Calculated properties

When a substitutional arsenic impurity at the selenium site (site 1 of 2) in a sheet of In₂SSe₂ (site fraction 1/8) is calculated with LAK, the net spin moment of the cell is 1 μB and the largest spin moment on one atom is 0.410 μB.
We ran hybrid DFT (HSE06) on a neutral Zn vacancy in FeIr4ZnGa2 (P4/mmm) (32-atom cell) and found that its net spin moment of the cell is 17.87 μB and its largest spin moment on one atom is 3.671 μB.
We ran DFT (r2SCAN) on the neutral silver vacancy in KAgF₄ (No. 140) (calculated in a cell of 24 atoms) and found that its net spin moment of the cell is 3 μB and its largest spin moment on one atom is 0.593 μB.
When a substitutional barium impurity at the francium site in Fr₂LiAlF₆ (No. 164) (site fraction 1/6) is calculated with r2SCAN+D4, the net spin moment of the cell is 0.926 μB and the largest spin moment on one atom is 0.084 μB.
We ran r2SCAN+rVV10 on a substitutional lead impurity at the iridium site in Cs₂KIrF₆ (No. 225) (site fraction 1/4) and found that its net spin moment of the cell is 1 μB and its largest spin moment on one atom is 0.330 μB.
We ran rVV10 on a neutral chlorine-on-vanadium antisite defect in VAl₂Cl₈ (No. 15) (calculated in a cell of 44 atoms) and found that its net spin moment of the cell is 8 μB and its largest spin moment on one atom is 2.344 μB.
When a substitutional gallium impurity at the magnesium site in K₂MgC₂O₆ (No. 166) (site fraction 1/4) is calculated with SOGGA, the net spin moment of the cell is 0.999 μB and the largest spin moment on one atom is 0.432 μB.
When the neutral oxygen vacancy in α-K₃NiO₂ (calculated in a cell of 24 atoms) is calculated with DFT (r2SCAN), the net spin moment of the cell is 4 μB and the largest spin moment on one atom is 0.843 μB.
When the neutral hydrogen vacancy (next to 6 Rb) in ordered Rb₀.₇₅K₀.₂₅H (No. 221) (calculated in a cell of 32 atoms) is calculated with r2SCAN+D3(BJ)-ATM, the net spin moment of the cell is 1 μB and the largest spin moment on one atom is 0.020 μB.
We ran PBEsol+D3 on a substitutional selenium impurity at the chlorine site in N₅S₅Cl (No. 15) (site fraction 1/4) and found that its net spin moment of the cell is 1 μB and its largest spin moment on one atom is 0.640 μB.
We ran DFT (r2SCAN) on a neutral I vacancy (site 1 of 2) in PtBr2I2 (P-1) (30-atom cell) and found that its net spin moment of the cell is 1 μB and its largest spin moment on one atom is 0.255 μB.
We ran MS0 on a substitutional cobalt impurity at the aluminum site (4-fold site) in Mg₂InAl₃O₈ (No. 12) (site fraction 1/6) and found that its net spin moment of the cell is 4 μB and its largest spin moment on one atom is 2.976 μB.